Crystal  Space group  System  Functional  Remark  Result
Rb2LiRhH6(11-20) surface  P-3m1  film thickness 8.9 Å  HSE06  -  E_surf 0.34 J/m2
Cs2PdSb2  Cmcm  -  HSE06  -  E_form -0.63 eV/atom
Ba2YS3  -  (010) film, thickness ≈ 13 Å, indices referred to the ordered cell  HSE06  -  work function 2.26 eV
ordered Hf0.25Ti0.75Au  Fmm2  -  r²SCAN  -  mass per unit volume 13.16 g/cm3; average nearest-neighbor distance 2.838 Å; lattice parameter a 6.063 Å; length of lattice vector b 9.318 Å; lattice constant c 9.914 Å; Ti–neighbour distance averaged over the 12 closest atoms 2.921 Å
SrCu3Si2  P63/mmc  As substituting for Si, substitution level 1/12  r2SCAN+rVV10  -  N(E) within ~0.4 eV of EF 0.362 states/eV per atom
Ge7SSe2Te4  Cm  neutral Ge-on-Se antisite defect (3-fold site), supercell size: 42 atoms  DD-RSH-CAM+SOC  doubtful  calculated energy gap between occupied and unoccupied states 0.153 eV
hcp Ag  P63/mmc  substitutional Cu atom, substitution level 1/36  rev-vdW-DF2  doubtful: it includes the strain energy of another functional's geometry  energy of substitution 0.38 eV
MoZn6  Fm-3m  Au substituting for Zn, 1 in 24  optB88-vdW  -  N(E) within ~0.4 eV of EF 0.625 states/eV per atom
InAl2B2As5(11-20) surface  R3m  film thickness 7.6 Å  GGA-PBEsol  -  E_surf 0.45 J/m2
CdHg2SeTe2(100) surface  Cmc21  film thickness 20.2 Å  HSE06  -  valence band maximum below the vacuum level 5.60 eV
Li3ClI2  Imm2  -  r²SCAN  -  calculated Eg^dir 4.859 eV
HfV2O6  C2/m  (110) surface, 6.5 Å film  HSE06  -  E_surf 0.63 J/m2